First-principles data

Formula; Symmetry; Method; Remark; Density of states within about 0.2 eV of the Fermi level [states/eV per atom]
cubic Ga4Bi3P; #215; r²SCAN; doubtful; 0.047